Crystal; Functional; Remark; Result
CsCl-type ThTe(110)/orthorhombic CaSO4(001); r2SCAN+rVV10; -; "shortest interfacial contact distance 2.66 Å; dipole potential step across the interface -0.108 eV"
PbFCl-type BaHBr(001) on top of cubic BP(100); r2SCAN+rVV10 with HSE06 band edges; -; "band offset VBM(film) − VBM(substrate) -0.0113 eV; band offset CBM(film) − CBM(substrate) 2.12 eV"
Bi(0001) on Ga2O3(100) (β-gallia structure); r2SCAN+rVV10 with HSE06 band edges; -; φBn 0.618 eV
W(110) bonded to corundum-structured In2O3(0001); r2SCAN+rVV10; -; interfacial spacing d 1.92 Å
cubic NiAl(110) on a hexagonal CaP(10-10) substrate; r2SCAN+rVV10 with HSE06 band edges; this method failed a lab check: a barrier's change between two metals on one substrate; "φBn 0.224 eV; φBp 0.802 eV"
trigonal SrSb2O6(11-20)/tetragonal La2Pd2O5(110); r2SCAN+rVV10; -; "work of separation 1.44 J/m²; shortest interfacial contact distance 2.47 Å; dipole potential step across the interface 1.73 eV"
rocksaline MgMoN2(10-10)/tetragonal CuInSe2(103); r2SCAN+rVV10; -; "work of separation 1.33 J/m²; shortest interfacial contact distance 2.56 Å; dipole potential step across the interface -1.25 eV"
Ta/InGaP2(110); r²SCAN; -; γ_int -0.522 J/m²
R3c Ag3AsSe3(11-20) on P-3m1 BaMg2P2(10-11), fit 2; r2SCAN+rVV10 with HSE06 band edges; -; "band offset VBM(film) − VBM(substrate) 0.341 eV; band offset CBM(film) − CBM(substrate) -0.0691 eV"
rhombohedral LiRhO2(10-14)/tetragonal SnO2(101); r2SCAN+rVV10; -; "work of separation 1.74 J/m²; shortest interfacial contact distance 1.86 Å; dipole potential step across the interface -1.68 eV"
AuRe gate electrode on amorphous ZrO2; r²SCAN; "a learned potential made the glass; this method failed a lab check: effective work function on HfO₂"; Φm,eff 4.49 eV
Cmcm CaPtO3(010) on P-3m1 SnS2(0001); r2SCAN+rVV10 with HSE06 band edges; -; "band offset VBM(film) − VBM(substrate) 0.800 eV; band offset CBM(film) − CBM(substrate) 1.63 eV"
monoclinic Ba3P14(010) on top of cubic SrTiO3(110); r2SCAN+rVV10 with HSE06 band edges; -; "band offset VBM(film) − VBM(substrate) 1.81 eV; band offset CBM(film) − CBM(substrate) 0.914 eV"
fcc Au(111) on a cubic CsPbF3(100) substrate; r2SCAN+rVV10 with HSE06 band edges; this method failed a lab check: a barrier's change between two metals on one substrate; "φBn 2.59 eV; φBp 0.171 eV"
WSe2/ZrS3 bilayer; r2SCAN+rVV10 with HSE06 band edges; this method failed a lab check: barrier for holes; band offset VBM(bottom layer) − VBM(top layer) -1.35 eV
Ga0.8125In0.1875P/GaSb0.5P0.5 heterojunction on GaAs(001); HSE06 + SOC; -; "band offset CBM(second layer) − CBM(first layer) 0.154 eV; band offset VBM(first layer) − VBM(second layer) -0.751 eV; computed energy gap of the first layer 1.85 eV; computed energy gap of the second layer 1.25 eV"